DFT results

Crystal & System & Method & Density of states within about 0.4 eV of the Fermi level [states/eV per atom] \\
\hline
TiAl3-type Pd3In & antimony replacing palladium (site 2 of 2), site fraction 1/24 & optPBE-vdW & 0.464 \\